Simulation summary

Compound	Space group	Case	Theory	Remark	Result
TiW$_2$NbO$_8$	-	(010)-oriented film, ≈10-Å-thick layer with the outermost O substituted by Se, indices in the ordered crystal's lattice basis	PBEsol	-	average nearest-neighbor distance 1.980 Å; thickness excluding van der Waals radii 11.24 Å; nearest-neighbour separation between a substitutional atom and the host film 2.437 Å
BaIrP	Cmce	(001) facet, 3.8 Å thick layer	r2SCAN	-	average nearest-neighbor distance 2.541 Å; film thickness t from the outermost nuclear positions 3.313 Å; minimum nearest-neighbour distance 2.184 Å
Mg3Ir2Ag	-	(110) film, about 11 Å thick (on the ordered crystal's own axes), with Pd for the outermost Ag	PBEsol	-	average nearest-neighbor distance 2.657 Å; thickness excluding van der Waals radii 9.239 Å; nearest-neighbour separation between a substitutional atom and the host film 2.640 Å
6H-PbI$_2$	-	two-dimensional crystal, 2-layer	r2SCAN+D3(BJ)	-	average nearest-neighbor distance 3.244 Å; thickness excluding van der Waals radii 10.85 Å; average layer-to-layer distance 7.090 Å
L12 ZrAl$_3$	-	(111) facet, 11.8 Å thick layer	PBEsol	-	average nearest-neighbor distance 2.825 Å; film thickness t from the outermost nuclear positions 9.829 Å; minimum nearest-neighbour distance 2.770 Å
Tb2BiO2	I4/mmm	(101) surface, 3.7 Å film	PBEsol	-	average nearest-neighbor distance 2.330 Å; film thickness t from the outermost nuclear positions 2.032 Å; minimum nearest-neighbour distance 2.123 Å
ZrAuIn	P$\bar{6}$2m	(10$\bar{1}$0) facet, 6.2 Å thick layer	r2SCAN	-	average nearest-neighbor distance 2.757 Å; film thickness t from the outermost nuclear positions 4.382 Å; minimum nearest-neighbour distance 2.702 Å
Zr$_2$ZnN	Cmcm	(001) facet, 4.4 Å thick layer	r2SCAN	-	average nearest-neighbor distance 2.347 Å; film thickness t from the outermost nuclear positions 2.369 Å; minimum nearest-neighbour distance 2.236 Å
CdMn2Br6	P-31m	sheet, 2 layers	r2SCAN+rVV10	-	average nearest-neighbor distance 2.699 Å; thickness excluding van der Waals radii 9.345 Å; average layer-to-layer distance 6.281 Å
Ho2O3	P-3m1	(0001) surface, 11.5 Å film	PBEsol	not the ground state	average nearest-neighbor distance 2.254 Å; film thickness t from the outermost nuclear positions 9.918 Å; minimum nearest-neighbour distance 2.182 Å
LiCeCu$_2$P$_2$	-	(11$\bar{2}$0)-oriented film, approx. thickness 8 Å, Lu instead of the outermost Ce	PBEsol	-	average nearest-neighbor distance 2.417 Å; thickness excluding van der Waals radii 6.068 Å; nearest-neighbour separation between a substitutional atom and the host film 2.658 Å
Ag$_4$Zn$_5$Al	P4/mmm	(101) facet, 11.0 Å thick layer	PBEsol	-	average nearest-neighbor distance 2.651 Å; film thickness t from the outermost nuclear positions 10.50 Å; minimum nearest-neighbour distance 2.509 Å
TiPo	P6$_3$/mmc	(11$\bar{2}$0) facet, 3.7 Å thick layer	r2SCAN	-	average nearest-neighbor distance 2.891 Å; film thickness t from the outermost nuclear positions 2.934 Å; minimum nearest-neighbour distance 2.891 Å
Pd$_6$Sn$_2$Si	P$\bar{6}$2m	(10$\bar{1}$0) facet, 6.0 Å thick layer	r2SCAN	-	average nearest-neighbor distance 2.529 Å; film thickness t from the outermost nuclear positions 4.211 Å; minimum nearest-neighbour distance 2.419 Å
Au$_3$SnBi$_3$	-	(10$\bar{1}$1)-oriented film, ≈14-Å-thick layer with the outermost Bi substituted by As, indices in the ordered crystal's lattice basis	PBEsol	-	average nearest-neighbor distance 2.707 Å; thickness excluding van der Waals radii 10.65 Å; nearest-neighbour separation between a substitutional atom and the host film 2.496 Å
CuCdAlS$_3$	Cm	(010) facet, 3.8 Å thick layer	HSE06	-	average nearest-neighbor distance 2.238 Å; film thickness t from the outermost nuclear positions 2.710 Å; minimum nearest-neighbour distance 2.173 Å
La$_3$Ag$_2$Zn	P4/mmm	(101) facet, 10.6 Å thick layer	r2SCAN	-	average nearest-neighbor distance 3.063 Å; film thickness t from the outermost nuclear positions 9.104 Å; minimum nearest-neighbour distance 2.957 Å
Co$_2$Pt$_3$Cu	P4/mmm	(101) facet, 10.4 Å thick layer	r2SCAN	-	average nearest-neighbor distance 2.556 Å; film thickness t from the outermost nuclear positions 9.409 Å; minimum nearest-neighbour distance 2.386 Å
Na$_2$HgF$_4$	C2/m	(010) facet, 6.8 Å thick layer	r2SCAN	-	average nearest-neighbor distance 2.141 Å; film thickness t from the outermost nuclear positions 5.354 Å; minimum nearest-neighbour distance 2.061 Å
Y$_2$Fe$_3$Al	P6$_3$/mmc	(10$\bar{1}$0) facet, 4.5 Å thick layer	r2SCAN	-	average nearest-neighbor distance 2.553 Å; film thickness t from the outermost nuclear positions 3.262 Å; minimum nearest-neighbour distance 2.288 Å
FeCuAl	P4/nmm	(100) facet, 4.4 Å thick layer	r2SCAN	-	average nearest-neighbor distance 2.444 Å; film thickness t from the outermost nuclear positions 3.006 Å; minimum nearest-neighbour distance 2.364 Å
YZnGa$_3$	I4mm	(100) facet, 12.5 Å thick layer	r2SCAN	-	average nearest-neighbor distance 2.612 Å; film thickness t from the outermost nuclear positions 10.87 Å; minimum nearest-neighbour distance 2.373 Å
AgCl	P42/mnm	(100) surface, 10.6 Å film	PBEsol	-	average nearest-neighbor distance 2.500 Å; film thickness t from the outermost nuclear positions 7.447 Å; minimum nearest-neighbour distance 2.481 Å
V4W	R-3m	(11-20) surface, 8.5 Å film	r2SCAN	-	average nearest-neighbor distance 2.502 Å; film thickness t from the outermost nuclear positions 6.255 Å; minimum nearest-neighbour distance 2.475 Å
Y$_3$Rh$_2$Ag	P4/mmm	(101) facet, 9.7 Å thick layer	r2SCAN	-	average nearest-neighbor distance 2.837 Å; film thickness t from the outermost nuclear positions 8.358 Å; minimum nearest-neighbour distance 2.677 Å
BaPdSn$_3$	-	(100)-oriented film, approx. thickness 10 Å, Ni instead of the outermost Pd	PBEsol	-	average nearest-neighbor distance 2.783 Å; thickness excluding van der Waals radii 7.525 Å; nearest-neighbour separation between a substitutional atom and the host film 2.438 Å
Sr$_5$AgZn$_4$	P4/mmm	(101) facet, 3.7 Å thick layer	PBEsol	-	average nearest-neighbor distance 3.011 Å; film thickness t from the outermost nuclear positions 3.885 Å; minimum nearest-neighbour distance 2.567 Å
NbVO5	P4/nmm	(100) surface, 16.9 Å film	HSE06	-	average nearest-neighbor distance 1.709 Å; film thickness t from the outermost nuclear positions 16.15 Å; minimum nearest-neighbour distance 1.565 Å
In$_4$GaAs$_2$Sb$_3$	I$\bar{4}$m2	(100) facet, 6.7 Å thick layer	r2SCAN	-	average nearest-neighbor distance 2.687 Å; film thickness t from the outermost nuclear positions 5.194 Å; minimum nearest-neighbour distance 2.459 Å
CoNi$_3$Cu$_3$	R3m	(11$\bar{2}$0) facet, 6.2 Å thick layer	PBEsol	-	average nearest-neighbor distance 2.384 Å; film thickness t from the outermost nuclear positions 4.939 Å; minimum nearest-neighbour distance 2.294 Å
LaTiNi$_2$Ge$_2$	P$\bar{3}$m1	(11$\bar{2}$0) facet, 8.2 Å thick layer	r2SCAN	-	average nearest-neighbor distance 2.517 Å; film thickness t from the outermost nuclear positions 6.357 Å; minimum nearest-neighbour distance 2.378 Å
Pt$_4$CuAl$_3$	Fmmm	(100) facet, 5.9 Å thick layer	r2SCAN	-	average nearest-neighbor distance 2.544 Å; film thickness t from the outermost nuclear positions 4.333 Å; minimum nearest-neighbour distance 2.461 Å